First-principles data

Co diffusion along the Σ5(310)[001] symmetric tilt GB in bcc Nb; r2SCAN meta-GGA (remark: this method missed its lab check; metastable, as the host can rebuild around the defect); solute segregation energy from the preferred site in bulk niobium (negative for binding): -0.11 eV